Computed values

formula	symmetry	functional	result
C₁₆H₂₄MgN₂O₈	P1̄, no. 2	HSE06	theoretical min. direct gap 4.76 eV; theoretical Eg (with SOC) 4.72 eV
RbGaBr₄	Pnma, no. 62	r²SCAN+rVV10	electric field gradient (EFG) Vzz at rubidium nuclei -2.53 ×10²¹ V/m²; quadrupole asymmetry parameter for rubidium 0.55; magnitude of CQ(Rb) 8.15 MHz; highest NQR transition frequency for Rb 4.28 MHz; electric field gradient (EFG) Vzz at gallium nuclei -0.78 ×10²¹ V/m²; quadrupole asymmetry parameter for gallium 0.78